[HSE06] Ba2NiTeO6 (Fm-3m): calculated band gap = 3.33 eV
[PBE] Zr6FeSb (Fm-3m): calculated band gap = 0.00 eV
[r2SCAN+rVV10] vacancy-ordered double perovskite Rb2PdBr6: calculated band gap = 0.58 eV
[HSEsol] AgSnSe2 (I41/amd): calculated band gap = 0.00 eV
[HSE06] Li2InGaS4 (Pc): calculated band gap = 3.69 eV
[r²SCAN] Co9P (R32): calculated band gap = 0.00 eV
[r²SCAN] ordered SmMg1.5Hg0.5 (R-3m) (remark: 4f levels left out): calculated band gap = 0.00 eV
[HSE06] CsCu3Se2 (P-3m1): calculated band gap = 2.51 eV
[HSE06] AgHg2InTe4 (I-42m): calculated band gap = 0.48 eV
[r²SCAN] MoAs2P2 (C2/c): calculated band gap = 0.00 eV
[r²SCAN] Ta3Si5P (C2): calculated band gap = 0.00 eV
[HSE06] NaPF6 (R-3m): calculated band gap = 9.48 eV
[r2SCANh] CsTlO2 (R-3m): calculated band gap = 2.08 eV
[HSE06] LiLuW2O8 (I-4): calculated band gap = 5.21 eV
[r2SCAN+rVV10] Cs2CuHg2O4 (P2/m): calculated band gap = 1.33 eV
[HSE06] Ba3Cu2S2F4 (Fmmm): calculated band gap = 3.03 eV